formula & symmetry & system & method & remark & result \\
\hline
TaCl₅ adsorbed on Al-terminated Al₃Ta(110) precovered with 4.3 I per nm² & - & 1.4 nm² surface supercell & rev-vdW-DF2 & - & q_Bader(ads) -0.45 e; adsorption-induced work function change 0.15 eV; harmonic ν_max of the adsorbate 376 1/cm \\
monoclinic HfO2 & P21/c & In on Hf's site next to Sn on Hf's site, charge 0, spin 1/2, about C1 symmetry, nucleus: In with 7 O at 2.10 to 2.38 Å, part of the defect, 2.22 Å from the atom with the most spin & hybrid DFT (HSE06) & a lower, rearranged state exists; the isotropic part lacks core polarization & principal ¹¹⁵In hyperfine coupling constant of smallest magnitude -61.0 MHz; intermediate-magnitude principal value of the ¹¹⁵In hyperfine tensor -61.8 MHz; ¹¹⁵In hyperfine A-tensor eigenvalue with the largest absolute value -66.4 MHz \\
amorphous Ga-Zn oxide (Ga:Zn = 1:5) & - & O atom (bonded to 4 Zn at 1.94 to 2.12 Å), defect-free, quenched sample 6 & HSE06 on r2SCAN geometries & such values missed their lab check; a learned potential made the glass; the sign means little, as η is near 1 & oxygen-17 quadrupolar coupling C_Q 1.52 MHz \\
a-InGaZnO (In:Ga:Zn = 5:1:3) & - & O atom (bonded to 3 In; 3.31 Å from the defect) at an O vacancy with one H 2.5 Å away (charge -1; as H on metal; the missing O was bonded to 3 In and 1 Zn; the metals nearest to the vacant site are In at 1.6 Å, In at 1.8 Å, Zn at 2.7 Å, In at 2.7 Å and In at 3.3 Å) & LAK on r2SCAN geometries & such values missed their lab check; a learned potential made the glass; metals trap two of the electrons, and in HSE06 such forms are almost never as stable as charge +1 & oxygen-17 quadrupolar coupling C_Q 4.06 MHz \\